Calculated properties

| formula | functional | Stark dipole moment [D] |
|---|---|---|
| hBN with C on B(0,-1) B(1,1) N(-1,-2) N(0,0) and O on N(-1,0) and Be on B(-1,0) | r2SCAN Berry phase and orbital centroids | 8.36 |